formula; space group; case; functional; remark; isotropic part of the ²⁹Si hyperfine tensor [MHz]; b(²⁹Si) (A∥ = a + 2b) [MHz]
4H-SiC; P63mc; B on Si's site next to interstitial F, 4H polytype, charge -1, spin 1/2, on the quasi-cubic site of Si, about C1 symmetry, nucleus: Si with 4 C at 1.83 to 1.91 Å, 1.83 Å from the atom with the most spin; r²SCAN on HSE06 geometries; "this charge is never the stable one; the isotropic part lacks core polarization"; -25.8; -0.95
diamond cubic Si; Fd-3m, cubic; interstitial vanadium atom neighboring a substitutional Au atom, charge +1, spin 1/2, about C2v symmetry, nucleus: Si with 3 Si at 2.33 to 2.36 Å and 1 Au at 2.40 Å, 4.65 Å from the atom with the most spin, mean of 2 alike; DD-PBE0 on HSE06 geometries; "the ground state is unsure; may be spin-contaminated; rough, as it's sensitive to the k-mesh; the isotropic part lacks core polarization"; 65.5; 18.9